CuInZrTe3 (Pnma, #62) was studied in r2SCAN+rVV10, where its Fermi-level density of states equals 0.025 per eV per atom.